Formula  Symmetry  Case  Method  Remark  Result
LaNi3Zn2  -  (110)-cut slab, about 12 Å thick (on the ordered crystal's own axes)  r²SCAN  -  electronic density of states near the Fermi level (within about 0.2 eV) 0.632 states/eV per atom
PdAg2GaF6(110)  No. 2  12.9 Å film  r²SCAN  doubtful: the cells may differ in a second way, such as a distortion that only some of them made, so their differences needn't come from the stated change  electronic density of states near the Fermi level (within about 0.2 eV) 0.342 states/eV per atom
Ti2V2GaS8  Imm2  (110) surface, 4.8 Å film  GGA-PBEsol  -  electronic density of states near the Fermi level (within about 0.2 eV) 0.486 states/eV per atom; electron spin polarization in an energy window around EF 33.32 %; largest single-site spin moment (m_max) 0.217 μ_B
Au3Sn4  No. 12  -  vdW-DF3-opt2  -  electronic density of states near the Fermi level (within about 0.2 eV) 0.380 states/eV per atom